We ran DD-r2SCAN + one-dimensional multiphonon theory with HSE06 coupling on a barium atom occupying a hafnium lattice site ($\mathrm{Ba_{Hf}}$) in monoclinic HfO$_2$ (spin magnetic moments of 1 and 0 μB in charge states -1 and -2, respectively) (remark: one charge is never the lowest (negative U); the host also self-traps holes; from an extrapolated curve; other routes probably dominate; near or past the s-wave limit, so it only shows fast capture; depends on where the coupling is taken; such values missed their lab check badly, and real capture can be far faster) and found that its direct multiphonon capture cross-section at 300 K (hole capture at charge -2) is 4.3e-16 cm².